rev-vdW-DF2//r²SCAN+rVV10 predicts that the reaction Si-H* + Ru(tmm)(CO)3 → Si-Ru(CO)3(tmm·H)* (Ru(tmm)(CO)3 = tricarbonyl(trimethylenemethane)ruthenium) at a full inhibitor layer of butanethiol (bound by BuSH + NH2* → C4H9S* + NH3; 3.4 per nm²), less one molecule per cell, on (2×1)-reconstructed Si(100) with each dimer capped by one NH2 and one H (NH2 groups all on the same side of the row) (1.18 nm² cell) (remark: not checked against measurements) has a reaction energy with the products still adsorbed, referenced to the separated reactants of -0.01 eV. rev-vdW-DF2//r²SCAN+rVV10 gives the reaction GeCl4 → GeCl3* + Cl* (opening one of the surface's Si-Ge bonds) on dimerized (100) face of Si0.5Ge0.5 (2×1 reconstruction, every dimer atom singly Cl-terminated) (1.22 nm² cell) (remark: r2SCAN+rVV10 missed its lab check on barriers; a lower path may exist; one random arrangement of the alloy) an E_a from the adsorbed state of 2.55 eV and an energy of the transition state with respect to the separated reactants of 2.28 eV. rev-vdW-DF2//r²SCAN+rVV10 gives MoO2Cl2 adsorbed on hydroxylated hexagonal La2O3(0001), with 10.0 OH per nm² (1.20 nm² cell) (remark: not checked against measurements; includes a surface proton's move; the slab has a lower form; the surface has many forms, and lower ones may exist) an energy of molecular adsorption, with negative values meaning bound of -2.77 eV. rev-vdW-DF2//r²SCAN+rVV10 predicts that the reaction Ru(EtCp)(dmpd) → C14H19Ru* + H* (by C-H scission; Ru(EtCp)(dmpd) = (2,4-dimethylpentadienyl)(ethylcyclopentadienyl)ruthenium) on bare Pt(111) (1.07 nm² cell) (remark: r2SCAN+rVV10 missed its lab check on barriers; a higher saddle may lie on the way; crowded by its periodic images; its electronic state is in doubt; the adsorbed molecule has a nearly broken bond) has an E_a from the adsorbed state of 0.86 eV. rev-vdW-DF2//r²SCAN+rVV10 gives the reaction HfCl4 → HfCl3* + Cl* at a full inhibitor layer of butylphosphonic acid (bound by BuPO3H2 → PC4H10O3* + ½ H2; 5.4 per nm²), less one molecule per cell, on bare (0001) face of cobalt (1.47 nm² cell) (remark: not checked against measurements; from a constrained structure, not a true saddle; the inhibitors move aside, over an unknown barrier; the top may be a constrained point on the way into the layer) an energy of the transition state with respect to the separated reactants of -0.02 eV and a ΔE_TS = E_TS(with inhibitor) − E_TS(without inhibitor), best site on each surface of 1.72 eV. r²SCAN+rVV10 gives MoO2Cl2 adsorbed on a full inhibitor layer of butylsilane (bound by SiH3(nBu) + H* → SiC4H11* + H2; 2.7 per nm²), less one molecule per cell, on amorphous Al2O3 with 7.2 OH per nm² (1.11 nm² cell) (remark: one patch of a glass that a learned potential made; the slab has a lower form) a minimum Mo(molecule)–O(surface) distance of 2.26 Å, a precursor Mo height above the top non-hydrogen atom of the undisturbed layer of -0.3 Å and a Q_Bader(adsorbate) of -0.12 e. r²SCAN+rVV10 predicts that the reaction Si-H* + Ru(dmbd)(CO)3 → Si-Ru(CO)3(dmbd·H)* (Ru(dmbd)(CO)3 = tricarbonyl(2,3-dimethylbutadiene)ruthenium) on β-Si3N4(0001) (surface groups per nm²: 6.0 Si-H, 6.0 NH) (1.50 nm² cell) has a H-C distance of the bond formed in the reaction, in the product geometry of 1.13 Å and a Ru-Si distance of the bond formed in the reaction, in the product geometry of 2.60 Å. transition-state theory on rev-vdW-DF2//r²SCAN+rVV10 predicts that the reaction Hf(NMe2)4 → C8H23HfN4* + H* (by C-H scission; Hf(NMe2)4 = tetrakis(dimethylamido)hafnium) at a full inhibitor layer of 1-hexene (bound by BuCHCH2 → C6H11* + ½ H2; 4.4 per nm²) on bare Ru(0001) (1.57 nm² cell, gas at 10 Pa) (remark: not checked against measurements; the inhibitors move aside, over an unknown barrier; with estimated vibrations) has an activation energy for reaction out of the adsorbed state from the Arrhenius equation at 250 °C of 2.58 eV, a log10 of the rate constant from the adsorbed state in s⁻¹ at 250 °C of -16.2, a log k_b (base 10, backward reaction, s⁻¹) at 250 °C of 6.3 and a log10 of the reactive uptake coefficient at 250 °C of -30.8.